First-principles data

crystal, system, functional, remark, "ε(0/-1) − E_VBM, Si0.25Ge0.75 [eV]", "ε(-1/-2) − E_VBM, Si0.25Ge0.75 [eV]"
a Si vacancy near the interface of SiO2 on relaxed Si0.25Ge0.75(001), "8.0 Å into the Si0.25Ge0.75 from interface 1, at a site bonded to 3 Ge + 1 Si", r2SCAN meta-GGA, one site in one model; includes a wider rearrangement of the stack; not converged with the cell's size; the same calculation in HSE06 missed its lab check, 0.00, 0.19